* Au2MnCa (Fm-3m, #225): r2SCAN meta-GGA lowest optical phonon at the zone centre (negative if imaginary) 54.30 cm⁻¹
* In2ScYN4 (R3m, #160): MACE-MPA-0 (machine-learned potential) shear modulus (Hill average) 92.44 GPa, Young's modulus (Hill average) 231.9 GPa, elastic constant C11 306.9 GPa, elastic constant C12 100.2 GPa, elastic constant C13 82.31 GPa, elastic constant C33 275.4 GPa
* MnLaSbO6 (P312, #149), (0001) biaxial strain, ε = +2%: HSE06 hybrid DFT net magnetic moment 0.33 μB/atom
* Y3PdIn5 (P-62m): r2SCAN meta-GGA lowest optical phonon at the zone centre (negative if imaginary) 69.49 cm⁻¹